Simulation summary

Q: What does rev-vdW-DF2 give for the dissociation of adsorbed CH₃CH(CH₃)OH into adsorbed CH₃CH(CH₂)OH and H on Ru(0001)?
A: The r(C···H) of the scissile bond in the transition structure is 1.52 Å, the ν_imag of the transition state (magnitude, slab frozen) is 944 cm⁻¹, the q_Bader(ads) at the TS is -0.12 e and the ZPE difference between transition state and initial state is -0.15 eV.